{"formula": "monoclinic Y4SiPSe2", "sg": "No. 10", "xc": "HSE06", "theoretical band gap [eV]": 0.00}
{"formula": "rhombohedral IrNi", "sg": "No. 166", "xc": "rev-vdW-DF2", "theoretical band gap [eV]": 0.00}
{"formula": "CaY3", "sg": "P63/mmc", "xc": "LDA", "theoretical band gap [eV]": 0.00}
{"formula": "tetragonal YCuOSe", "sg": "No. 129", "xc": "HSE06", "theoretical band gap [eV]": 2.39, "expt.": "optical gap 2.58 eV (polycrystal, bulk)"}
{"formula": "hexagonal Y3MnAl3Si2", "sg": "No. 189", "case": "(10-10) face, slab thickness = 17.7 Å", "xc": "HSE06", "remark": "not the ground state", "theoretical band gap [eV]": 0.00}
{"formula": "tetragonal ZrOTe", "sg": "No. 129", "case": "isolated sheet, 1 layer thick", "xc": "HISS+SOC", "theoretical band gap [eV]": 1.48}
{"formula": "orthorhombic Ta3WMo2", "sg": "No. 65", "case": "(100) face, slab thickness = 11.5 Å", "xc": "HSEsol+SOC", "theoretical band gap [eV]": 0.00}
{"formula": "trigonal SrRhO6I", "sg": "No. 149", "xc": "BEEF-vdW", "theoretical band gap [eV]": 1.89}
{"formula": "cubic Ti4N", "sg": "No. 221", "xc": "HSE06", "theoretical band gap [eV]": 0.00}
{"formula": "MoRh2", "sg": "Pnma", "case": "(001) surface, 4.1 Å film", "xc": "HISS", "theoretical band gap [eV]": 0.00, "expt.": "bulk MoRh2 (ε, hexagonal, P63/mmc): band gap 0 eV (a metal, no gap)"}
{"formula": "monoclinic NiTi", "case": "(100) face, slab thickness = 11.3 Å", "xc": "LDA", "theoretical band gap [eV]": 0.00, "expt.": "bulk NiTi (martensite, P21/m): band gap 0 eV (metallic, no gap)"}
{"formula": "GaAl3AsP2Bi", "sg": "Cm", "xc": "HSE06", "theoretical band gap [eV]": 0.79}
{"formula": "tetragonal RbNbAsO5Cl", "sg": "No. 129", "case": "(100) face, slab thickness = 10.0 Å", "xc": "r2SCAN+D3(BJ)-ATM", "theoretical band gap [eV]": 3.45}
{"formula": "tetragonal Mn2FeB2", "sg": "No. 127", "case": "(101) face, slab thickness = 9.0 Å", "xc": "HISS", "theoretical band gap [eV]": 0.00}
{"formula": "tetragonal IrRh2Co4Ni", "sg": "No. 139", "xc": "BEEF-vdW", "theoretical band gap [eV]": 0.00}
{"formula": "tetragonal HfNiGe2", "sg": "No. 129", "xc": "SOGGA", "theoretical band gap [eV]": 0.00}